Simulation summary

We ran r²SCAN on InLa<sub>3</sub>Te<sub>2</sub> (Immm, #71) and found that its bulk modulus is 51 GPa. When Pt<sub>2</sub>SrO<sub>4</sub> (I4<sub>1</sub>/a, #88) is calculated with r²SCAN, the bulk modulus is 110 GPa. We ran r²SCAN on Zr<sub>3</sub>Cs<sub>2</sub>Te<sub>6</sub> (C2/m, #12) and found that its bulk modulus is 29 GPa. We ran r²SCAN+rVV10 on CuLaO<sub>3</sub> (R-3c, #167) and found that its bulk modulus is 182 GPa. When Ni<sub>21</sub>Lu<sub>2</sub>B<sub>6</sub> (Fm-3m, #225) is calculated with r²SCAN, the bulk modulus is 224 GPa. We ran r²SCAN on Ni<sub>4</sub>Cu<sub>3</sub>LaO<sub>12</sub> (Im-3, #204) and found that its bulk modulus is 217 GPa. We ran r²SCAN+rVV10 on ordered MgTe<sub>0.25</sub>Se<sub>0.75</sub> (R3m, #160) and found that its bulk modulus is 47 GPa. When SnMn<sub>3</sub>C (Pm-3m, #221) is calculated with r²SCAN, the bulk modulus is 95 GPa.